First-principles data

Q: What does r2SCAN give for Ti16In6AgSe32 [R3m]?
A: The E_f is -1.1 eV atom⁻¹.